cubic BaIBr (space group F4̄3m, #216) was studied in PBEsol+D3, where its mixing enthalpy with respect to Fm3̄m BaI₂ and Fm3̄m BaBr₂ equals 27.92 meV/atom.